Simulation summary

According to HSE06, ordered Mg$_2$PdGa$_{0.5}$Al$_{0.5}$ in P$\bar{6}$m2 (remark: doubtful: it includes the strain energy of another functional's geometry) has a formation energy of -0.59 eV per atom.